Simulation summary

Cu2O(SO4) (C2/m) by r²SCAN+rVV10 → formation enthalpy -1.12 eV atom⁻¹; vs measured: formation enthalpy = -927.6 kJ/mol (298 K)
CuSn<sub>3</sub>S<sub>6</sub> (P-3m1, trigonal) by r²SCAN → formation enthalpy -0.42 eV atom⁻¹
MgSc<sub>2</sub>O<sub>4</sub> (Imma, orthorhombic) by GGA-PBE → density ρ 3.51 g/cc, energy above the convex hull of competing phases 54 meV atom⁻¹, crystal binding energy relative to isolated atoms 6.42 eV atom⁻¹
SnNb<sub>3</sub>S<sub>6</sub> (R-3m, rhombohedral) by r²SCAN → net magnetic moment μ 0.02 μB per atom